Relaxed structures from a DFT study of Te on Ge's site at the Lomer edge dislocation in Ge (Fd-3m)

They can include metastable forms and reference structures, such as a clean host or a free molecule. Learned potentials proposed many of the starting structures, and made any amorphous part.

The defect in the dipole's cell (Ge559Te), relaxed in r2SCAN:
560
Lattice="19.962 -20.1924 -2.0262 19.9653 20.1924 1.9898 0 0 16.0607" pbc="T T T"
Ge 20.063 -18.027 -0.014
Ge 22.164 -16.586 -0.019
Ge 18.194 -16.53 -0.007
Ge 20.488 -12.27 -0.018
Ge 24.497 -12.27 -0.023
Ge 16.582 -12.218 -0.014
Ge 12.656 -12.095 -0.012
Ge 10.644 -10.77 -0.01
Ge 14.657 -10.77 -0.013
Ge 18.553 -10.798 -0.015
Ge 22.494 -10.82 -0.021
Ge 26.563 -10.848 -0.024
Ge 8.65 -6.778 -0.007
Ge 12.638 -6.777 -0.011
Ge 16.507 -6.615 -0.012
Ge 20.373 -6.497 -0.017
Ge 24.395 -6.458 -0.02
Ge 28.498 -6.326 -0.031
Ge 32.715 -6.322 -0.035
Ge 10.643 -5.476 -0.01
Ge 6.79 -5.268 -0.008
Ge 14.499 -5.268 -0.012
Ge 18.336 -5.058 -0.017
Ge 22.303 -5.032 -0.021
Ge 26.341 -4.941 -0.027
Ge 34.874 -4.939 -0.038
Ge 9.4 -1.312 -0.009
Ge 11.889 -1.312 -0.01
Ge 5.652 -0.819 -0.003
Ge 15.637 -0.818 -0.014
Ge 1.634 -0.74 0.001
Ge 19.656 -0.74 -0.015
Ge 23.682 -0.682 -0.015
Ge 37.538 -0.68 -0.031
Ge 27.728 -0.521 -0.02
Ge 33.495 -0.52 -0.03
Ge 30.604 -4.901 0.109
Ge 19.697 -19.439 1.99
Ge 22.339 -15.152 1.989
Ge 18.367 -15.121 1.998
Ge 20.401 -13.69 1.993
Ge 24.427 -13.735 1.985
Ge 16.513 -13.589 1.993
Ge 10.644 -9.435 1.998
Ge 14.655 -9.432 1.996
Ge 18.549 -9.405 1.994
Ge 22.488 -9.37 1.988
Ge 26.556 -9.345 1.985
Ge 30.608 -9.322 1.975
Ge 8.634 -8.108 2
Ge 12.653 -8.107 1.997
Ge 16.578 -7.985 1.995
Ge 20.474 -7.924 1.991
Ge 24.484 -7.921 1.987
Ge 28.567 -7.826 1.987
Ge 10.645 -4.175 1.998
Ge 6.875 -3.907 2
Ge 14.415 -3.907 1.996
Ge 18.158 -3.641 1.991
Ge 22.131 -3.599 1.987
Ge 26.235 -3.488 1.986
Ge 34.983 -3.489 1.979
Ge 30.609 -3.199 1.986
Ge 8.874 -2.599 1.998
Ge 12.416 -2.601 1.998
Ge 5.202 -2.218 2.003
Ge 16.087 -2.216 1.992
Ge 20.029 -2.15 1.99
Ge 24.039 -2.104 1.988
Ge 37.177 -2.103 1.972
Ge 28.192 -1.952 1.97
Ge 33.026 -1.951 1.961
Ge 8.281 1.974 2.002
Ge 13.01 1.974 1.996
Ge 4.118 2.118 2.007
Ge 17.173 2.119 1.992
Ge 21.191 2.164 1.991
Ge 25.12 2.242 2
Ge 36.1 2.244 1.989
Ge 28.838 2.579 1.966
Ge 32.381 2.578 1.965
Ge 10.644 3.245 1.999
Ge 6.311 3.501 2.003
Ge 14.978 3.501 1.996
Ge 19.088 3.606 1.993
Ge 23.06 3.661 1.997
Ge 26.835 3.891 1.978
Ge 34.384 3.891 1.975
Ge 30.609 4.157 1.972
Ge 8.619 7.832 2
Ge 12.673 7.832 1.998
Ge 16.757 7.922 1.995
Ge 20.767 7.923 1.989
Ge 24.671 7.975 1.984
Ge 28.599 8.097 1.981
Ge 10.645 9.339 2.001
Ge 14.689 9.344 1.997
Ge 18.759 9.372 1.993
Ge 22.7 9.396 1.986
Ge 26.596 9.421 1.984
Ge 24.747 13.578 1.985
Ge 16.858 13.735 1.997
Ge 20.881 13.695 1.992
Ge 22.917 15.134 1.986
Ge 18.95 15.16 1.99
Ge 20.056 -18.032 3.997
Ge 22.159 -16.588 3.994
Ge 18.179 -16.546 3.997
Ge 20.491 -12.265 3.998
Ge 24.498 -12.268 3.993
Ge 16.579 -12.219 4.002
Ge 12.653 -12.099 4.004
Ge 14.655 -10.773 4.002
Ge 18.552 -10.799 4
Ge 22.496 -10.817 3.996
Ge 26.565 -10.845 3.992
Ge 8.649 -6.777 4.007
Ge 12.639 -6.776 4.003
Ge 16.512 -6.613 4.002
Ge 20.383 -6.494 3.996
Ge 24.415 -6.451 3.992
Ge 28.551 -6.295 3.987
Ge 32.667 -6.295 3.984
Ge 10.643 -5.476 4.005
Ge 6.786 -5.268 4.008
Ge 14.502 -5.268 4.003
Ge 18.345 -5.059 3.998
Ge 22.321 -5.033 3.995
Ge 26.384 -4.953 3.991
Ge 34.832 -4.952 3.983
Ge 30.608 -4.764 3.983
Ge 9.4 -1.312 4.006
Ge 11.89 -1.312 4.005
Ge 5.644 -0.821 4.011
Ge 15.645 -0.82 4
Ge 1.618 -0.743 4.014
Ge 19.673 -0.743 3.998
Ge 23.71 -0.689 3.997
Ge 37.509 -0.687 3.981
Ge 27.813 -0.548 3.99
Ge 33.406 -0.548 3.982
Ge 7.87 0.557 4.01
Ge 13.419 0.558 4.002
Ge 3.771 0.697 4.013
Ge 17.518 0.699 3.998
Ge 21.555 0.753 3.995
Ge 25.583 0.831 3.993
Ge 35.636 0.832 3.982
Ge 29.362 1.305 3.985
Ge 31.857 1.305 3.984
Ge 10.646 4.781 4.007
Ge 6.44 4.963 4.01
Ge 14.851 4.963 4.003
Ge 18.915 5.04 4
Ge 22.887 5.071 4.001
Ge 26.751 5.257 3.985
Ge 34.467 5.257 3.981
Ge 30.61 5.461 3.982
Ge 8.595 6.314 4.009
Ge 12.695 6.314 4.006
Ge 16.825 6.457 4.003
Ge 20.853 6.502 4.001
Ge 24.739 6.604 3.99
Ge 28.614 6.764 3.987
Ge 32.604 6.765 3.984
Ge 14.698 10.848 4.006
Ge 18.765 10.823 4.001
Ge 22.705 10.788 3.995
Ge 26.598 10.76 3.992
Ge 24.676 12.208 3.993
Ge 16.768 12.273 4.003
Ge 20.778 12.269 3.998
Ge 12.686 12.368 4.01
Ge 19.124 16.594 3.999
Ge 23.098 16.551 3.995
Ge 21.225 18.041 3.996
Ge 19.697 -19.439 6.004
Ge 22.338 -15.154 6
Ge 18.365 -15.123 5.999
Ge 20.399 -13.693 5.999
Ge 24.426 -13.737 5.998
Ge 16.513 -13.59 6.009
Ge 10.644 -9.434 6.013
Ge 14.657 -9.431 6.009
Ge 18.552 -9.404 6.007
Ge 22.494 -9.366 6.002
Ge 26.565 -9.337 5.997
Ge 30.608 -9.322 5.995
Ge 8.633 -8.108 6.015
Ge 12.654 -8.107 6.011
Ge 16.581 -7.984 6.008
Ge 20.479 -7.922 6.004
Ge 24.493 -7.916 6
Ge 28.579 -7.816 5.996
Ge 10.644 -4.175 6.013
Ge 6.873 -3.906 6.015
Ge 14.417 -3.906 6.011
Ge 18.163 -3.641 6.005
Ge 22.142 -3.599 6.002
Ge 26.254 -3.49 5.998
Ge 34.964 -3.49 5.991
Ge 30.61 -3.223 5.995
Ge 8.873 -2.599 6.013
Ge 12.416 -2.601 6.012
Ge 5.198 -2.219 6.018
Ge 16.091 -2.218 6.007
Ge 20.037 -2.152 6.005
Ge 24.054 -2.108 6.002
Ge 37.162 -2.107 5.987
Ge 28.222 -1.964 5.998
Ge 32.995 -1.963 5.991
Ge 8.279 1.974 6.017
Ge 13.012 1.974 6.01
Ge 4.113 2.116 6.021
Ge 17.177 2.117 6.006
Ge 21.197 2.16 6.002
Ge 25.146 2.226 6
Ge 36.071 2.227 5.989
Ge 28.836 2.593 5.995
Ge 32.381 2.592 5.995
Ge 10.645 3.244 6.013
Ge 6.309 3.5 6.017
Ge 14.98 3.5 6.01
Ge 19.094 3.605 6.006
Ge 23.073 3.647 6.002
Ge 26.834 3.9 5.997
Ge 34.382 3.901 5.993
Ge 30.609 4.167 5.995
Ge 8.621 7.836 6.014
Ge 12.671 7.836 6.012
Ge 16.756 7.923 6.011
Ge 20.762 7.929 6.004
Ge 24.674 7.973 6
Ge 28.6 8.092 5.997
Ge 10.646 9.348 6.013
Ge 14.688 9.347 6.013
Ge 18.756 9.376 6.008
Ge 22.702 9.394 6.002
Ge 26.598 9.419 5.999
Ge 30.609 9.421 5.995
Ge 24.742 13.58 5.999
Ge 16.84 13.741 6.009
Ge 20.87 13.698 6.005
Ge 22.908 15.133 6.002
Ge 18.932 15.16 6.005
Ge 20.063 -18.028 8.008
Ge 22.164 -16.587 8.007
Ge 18.193 -16.531 8.003
Ge 20.487 -12.271 8.01
Ge 24.497 -12.27 8.004
Ge 16.581 -12.218 8.016
Ge 12.655 -12.096 8.018
Ge 10.643 -10.77 8.02
Ge 14.657 -10.771 8.016
Ge 18.552 -10.799 8.014
Ge 22.493 -10.822 8.006
Ge 26.564 -10.847 8.002
Ge 8.649 -6.777 8.022
Ge 12.639 -6.776 8.018
Ge 16.512 -6.613 8.016
Ge 20.383 -6.494 8.011
Ge 24.415 -6.451 8.006
Ge 28.551 -6.295 8.005
Ge 32.667 -6.295 8.003
Ge 10.643 -5.476 8.021
Ge 6.786 -5.268 8.022
Ge 14.503 -5.268 8.018
Ge 18.345 -5.059 8.013
Ge 22.321 -5.034 8.01
Ge 26.384 -4.952 8.006
Ge 34.831 -4.952 7.999
Ge 30.608 -4.764 8.006
Ge 9.4 -1.312 8.021
Ge 11.89 -1.313 8.02
Ge 5.644 -0.821 8.025
Ge 15.645 -0.82 8.014
Ge 1.617 -0.743 8.027
Ge 19.672 -0.743 8.012
Ge 23.709 -0.689 8.008
Ge 37.509 -0.687 7.992
Ge 27.812 -0.548 8.006
Ge 33.406 -0.548 8
Ge 7.87 0.557 8.023
Ge 13.419 0.557 8.017
Ge 3.771 0.698 8.027
Ge 17.518 0.699 8.012
Ge 21.555 0.753 8.01
Ge 25.582 0.831 8.007
Ge 35.636 0.832 7.996
Ge 29.361 1.305 8.005
Ge 31.857 1.305 8.005
Ge 10.646 4.781 8.02
Ge 6.44 4.964 8.023
Ge 14.851 4.965 8.017
Ge 18.916 5.038 8.012
Ge 22.887 5.071 8.003
Ge 26.751 5.255 8.009
Ge 34.467 5.256 8.004
Ge 30.609 5.46 8.008
Ge 8.597 6.316 8.021
Ge 12.694 6.317 8.019
Ge 16.827 6.455 8.016
Ge 20.853 6.501 8.007
Ge 24.74 6.602 8.007
Ge 28.614 6.763 8.006
Ge 32.603 6.764 8.002
Ge 18.76 10.825 8.015
Ge 22.702 10.79 8.008
Ge 26.597 10.76 8.005
Ge 14.689 10.855 8.018
Ge 24.673 12.208 8.006
Ge 16.761 12.276 8.017
Ge 20.774 12.271 8.011
Ge 12.674 12.376 8.019
Ge 19.113 16.594 8.013
Ge 23.092 16.551 8.01
Ge 21.217 18.04 8.01
Ge 19.715 -19.436 10.016
Ge 22.338 -15.154 10.016
Ge 18.363 -15.127 10.02
Ge 20.397 -13.695 10.018
Ge 24.426 -13.736 10.013
Ge 16.515 -13.589 10.024
Ge 10.644 -9.434 10.028
Ge 14.656 -9.432 10.023
Ge 18.55 -9.405 10.021
Ge 22.488 -9.372 10.013
Ge 26.556 -9.346 10.009
Ge 30.608 -9.322 10.013
Ge 8.633 -8.108 10.029
Ge 12.653 -8.107 10.025
Ge 16.578 -7.985 10.023
Ge 20.474 -7.924 10.018
Ge 24.483 -7.922 10.01
Ge 28.566 -7.826 10.004
Ge 10.644 -4.175 10.028
Ge 6.875 -3.907 10.029
Ge 14.415 -3.907 10.025
Ge 18.157 -3.641 10.02
Ge 22.13 -3.599 10.016
Ge 26.235 -3.488 10.01
Ge 34.982 -3.488 10.004
Ge 30.608 -3.198 10.003
Ge 8.874 -2.599 10.028
Ge 12.416 -2.601 10.027
Ge 5.202 -2.218 10.033
Ge 16.087 -2.216 10.023
Ge 20.029 -2.151 10.02
Ge 24.039 -2.104 10.017
Ge 37.177 -2.103 10.001
Ge 28.191 -1.952 10.026
Ge 33.025 -1.951 10.02
Ge 8.281 1.974 10.03
Ge 13.01 1.974 10.023
Ge 4.118 2.118 10.033
Ge 17.173 2.118 10.018
Ge 21.191 2.163 10.015
Ge 25.119 2.242 10
Ge 36.099 2.243 9.99
Ge 28.838 2.578 10.025
Ge 32.381 2.578 10.023
Ge 10.644 3.244 10.027
Ge 6.311 3.501 10.03
Ge 14.978 3.501 10.023
Ge 19.089 3.605 10.02
Ge 23.059 3.661 10.008
Ge 26.835 3.89 10.015
Ge 34.383 3.891 10.011
Ge 30.609 4.157 10.018
Ge 8.621 7.835 10.029
Ge 12.671 7.836 10.027
Ge 16.757 7.922 10.022
Ge 20.766 7.922 10.017
Ge 24.672 7.974 10.014
Ge 28.599 8.096 10.012
Ge 10.645 9.347 10.028
Ge 14.688 9.347 10.023
Ge 18.759 9.371 10.02
Ge 22.7 9.395 10.015
Ge 26.596 9.42 10.013
Ge 24.742 13.579 10.013
Ge 16.84 13.742 10.024
Ge 20.87 13.698 10.019
Ge 22.908 15.133 10.017
Ge 18.932 15.16 10.021
Ge 30.603 -4.901 11.879
Ge 20.063 -18.029 12.027
Ge 22.164 -16.587 12.024
Ge 18.186 -16.541 12.028
Ge 20.488 -12.27 12.027
Ge 24.496 -12.271 12.021
Ge 16.582 -12.218 12.031
Ge 12.656 -12.096 12.034
Ge 10.644 -10.771 12.035
Ge 14.658 -10.77 12.032
Ge 18.553 -10.798 12.029
Ge 22.494 -10.82 12.023
Ge 26.563 -10.849 12.018
Ge 8.65 -6.778 12.037
Ge 12.638 -6.777 12.033
Ge 16.508 -6.615 12.03
Ge 20.373 -6.497 12.024
Ge 24.395 -6.46 12.017
Ge 28.498 -6.325 12.022
Ge 32.716 -6.323 12.022
Ge 10.643 -5.476 12.036
Ge 6.789 -5.267 12.038
Ge 14.499 -5.268 12.033
Ge 18.336 -5.058 12.029
Ge 22.303 -5.033 12.025
Ge 26.34 -4.942 12.023
Ge 34.873 -4.939 12.018
Ge 9.401 -1.312 12.035
Ge 11.89 -1.313 12.035
Ge 5.652 -0.819 12.04
Ge 15.637 -0.819 12.029
Ge 1.634 -0.74 12.041
Ge 19.656 -0.74 12.025
Ge 23.682 -0.683 12.021
Ge 37.537 -0.68 12.004
Ge 27.726 -0.52 12.017
Ge 33.493 -0.521 12.012
Ge 7.874 0.558 12.038
Ge 13.415 0.559 12.031
Ge 3.781 0.7 12.041
Ge 17.508 0.701 12.026
Ge 21.538 0.755 12.023
Ge 25.541 0.856 12.003
Ge 35.678 0.857 11.991
Ge 29.356 1.275 12.034
Ge 31.866 1.276 12.032
Ge 10.645 4.78 12.035
Ge 6.44 4.963 12.038
Ge 14.851 4.962 12.031
Ge 18.916 5.039 12.027
Ge 22.89 5.065 12.023
Ge 26.748 5.257 12.02
Ge 34.47 5.257 12.015
Ge 30.61 5.468 12.018
Ge 8.595 6.314 12.036
Ge 12.694 6.314 12.033
Ge 16.825 6.456 12.03
Ge 20.855 6.498 12.026
Ge 24.737 6.604 12.021
Ge 28.612 6.765 12.019
Ge 32.606 6.766 12.015
Ge 14.698 10.847 12.031
Ge 18.766 10.821 12.027
Ge 22.704 10.789 12.022
Ge 26.597 10.76 12.02
Ge 24.675 12.208 12.021
Ge 16.769 12.272 12.028
Ge 20.778 12.269 12.025
Ge 12.686 12.367 12.029
Ge 19.124 16.594 12.028
Ge 23.097 16.551 12.025
Ge 21.224 18.041 12.025
Ge 19.715 -19.435 14.039
Ge 22.339 -15.154 14.033
Ge 18.364 -15.126 14.037
Ge 20.398 -13.695 14.034
Ge 24.426 -13.736 14.029
Ge 16.515 -13.589 14.039
Ge 10.644 -9.434 14.043
Ge 14.657 -9.431 14.04
Ge 18.55 -9.404 14.037
Ge 22.488 -9.37 14.031
Ge 26.552 -9.348 14.027
Ge 30.608 -9.337 14.025
Ge 8.633 -8.107 14.045
Ge 12.654 -8.106 14.041
Ge 16.579 -7.984 14.039
Ge 20.475 -7.921 14.034
Ge 24.484 -7.918 14.03
Ge 28.57 -7.842 14.026
Ge 10.645 -4.175 14.043
Ge 6.884 -3.908 14.045
Ge 14.406 -3.908 14.041
Ge 18.127 -3.641 14.036
Ge 22.057 -3.602 14.032
Ge 26.051 -3.497 14.029
Ge 35.161 -3.486 14.02
Te 30.591 -3.164 14.024
Ge 8.878 -2.599 14.043
Ge 12.411 -2.6 14.043
Ge 5.22 -2.217 14.048
Ge 16.069 -2.216 14.038
Ge 19.985 -2.148 14.035
Ge 23.935 -2.106 14.033
Ge 37.284 -2.103 14.017
Ge 27.895 -1.922 14.028
Ge 33.314 -1.919 14.021
Ge 8.281 1.974 14.046
Ge 13.01 1.974 14.04
Ge 17.173 2.118 14.036
Ge 21.192 2.162 14.033
Ge 25.133 2.231 14.031
Ge 36.087 2.232 14.02
Ge 28.84 2.59 14.025
Ge 32.38 2.589 14.025
Ge 10.644 3.245 14.043
Ge 6.311 3.501 14.046
Ge 14.979 3.501 14.04
Ge 19.089 3.606 14.036
Ge 23.067 3.651 14.033
Ge 26.833 3.895 14.027
Ge 34.385 3.895 14.023
Ge 30.61 4.167 14.025
Ge 8.619 7.832 14.044
Ge 12.672 7.832 14.041
Ge 16.757 7.922 14.038
Ge 20.766 7.923 14.034
Ge 24.671 7.975 14.029
Ge 28.598 8.096 14.027
Ge 10.645 9.339 14.041
Ge 14.689 9.344 14.039
Ge 18.758 9.372 14.036
Ge 22.7 9.396 14.03
Ge 26.595 9.421 14.028
Ge 24.747 13.578 14.028
Ge 16.858 13.735 14.035
Ge 20.88 13.696 14.032
Ge 22.916 15.134 14.033
Ge 18.949 15.161 14.036
Ge 4.118 2.117 14.051
Ge 13.415 0.559 16.048
Ge 17.509 0.701 16.045
Ge 21.538 0.756 16.044
Ge 35.679 0.858 16.048
Ge 29.355 1.276 16.018
Ge 31.866 1.275 16.018
Ge 14.852 4.963 16.048
Ge 18.916 5.039 16.044
Ge 22.891 5.065 16.041
Ge 26.749 5.257 16.035
Ge 34.471 5.257 16.031
Ge 30.61 5.468 16.032
Ge 12.695 6.314 16.05
Ge 16.826 6.456 16.047
Ge 20.856 6.498 16.042
Ge 24.738 6.604 16.037
Ge 28.612 6.766 16.035
Ge 32.607 6.766 16.031
Ge 14.701 10.845 16.048
Ge 18.765 10.822 16.045
Ge 22.703 10.79 16.038
Ge 26.597 10.76 16.036
Ge 24.674 12.209 16.037
Ge 16.768 12.274 16.046
Ge 20.777 12.271 16.041
Ge 12.682 12.352 16.05
Ge 19.198 16.591 16.044
Ge 23.127 16.551 16.04
Ge 21.269 18.045 16.041
Ge 7.874 0.558 16.055
Ge 3.781 0.7 16.061
Ge 25.542 0.855 16.058
Ge 10.646 4.78 16.052
Ge 6.44 4.963 16.055
Ge 8.595 6.314 16.053
